DFT results

Compound & System & Method & Remark & NQCC C_Q for ¹⁷O [MHz] \\
\hline
amorphous Ga-Zn oxide (Ga:Zn = 2:1) & O atom (bonded to 2 Ga and 1 Zn; 3.02 Å from the defect) at an O vacancy with one H 4.1 Å away (charge -1; as H on metal; the missing O was bonded to 2 Ga and 1 Zn; the metals nearest to the vacant site are Zn at 1.3 Å, Ga at 1.4 Å, Ga at 2.5 Å, Ga at 3.3 Å and Ga at 3.7 Å) & HSE06 on r2SCAN geometries & such values missed their lab check; a learned potential made the glass; metals trap two of the electrons; includes a lasting rearrangement of the glass & 5.81 \\
a-InGaZnO (In:Ga:Zn = 4:1:1) & O atom (bonded to 1 In, 1 Ga and 1 Zn; to 1 In, 1 Ga and 2 Zn without the defect; 3.44 Å from the defect) at interstitial H (charge -1; as H on metal; nearest metals Zn at 1.6 Å, In at 2.4 Å, Ga at 2.9 Å, In at 3.0 Å and In at 3.0 Å) & LAK on r2SCAN geometries & such values missed their lab check; a learned potential made the glass; usually not the lowest form at this charge & 3.86 \\